Computed values

GLLB-SC run on HfZrN2F2 [#115] finished: theoretical minimum direct band gap = 6.302 eV
GW (G₀W₀@PBE) run on SnSi3 [R3m], -1.5% uniaxial strain along [0001] finished: theoretical minimum direct band gap = 0.747 eV
HSE06 hybrid DFT run on PbTiBr6, freestanding sheet, +3.2% uniaxial strain along a shortest lattice vector, other dimensions held finished: theoretical minimum direct band gap = 2.425 eV
HSE06@PBE run on WMo3S4Se4 [#6], -2% biaxial strain in the (001) plane finished: theoretical minimum direct band gap = 1.482 eV
HSE06@PBE run on Ga6TeSe2S3, sheet, +0.8% uniaxial strain along a shortest lattice vector finished: theoretical minimum direct band gap = 2.665 eV
HSE06@PBE run on SiGe [#8] finished: theoretical minimum direct band gap = 1.214 eV
DFT (PBEsol) run on Y3TlZnP4 [P-43m], -0.8% biaxial strain in the (001) plane finished: theoretical minimum direct band gap = 1.710 eV
MS2 run on Zn2SiGeP4 [Pc] finished: theoretical minimum direct band gap = 1.721 eV
r2SCAN+D3(BJ) run on Be4I5Br3 [#1], at 1.5 GPa finished: theoretical minimum direct band gap = 4.476 eV
DFT (PBEsol) run on In4Al2P5As [Pmm2] finished: theoretical minimum direct band gap = 1.056 eV
HSE06 hybrid DFT run on cubic cadmium(II) telluride, -1% uniaxial strain along [111] finished: theoretical minimum direct band gap = 1.377 eV [expt.: unstrained CdTe (F-43m): band gap 1.56 eV (0 K)]
PBEsol+D3(BJ) run on InGaAsP [#156] (remark: doubtful: the gap is so narrow that the bands may be crossed or inverted) finished: theoretical minimum direct band gap = 0.077 eV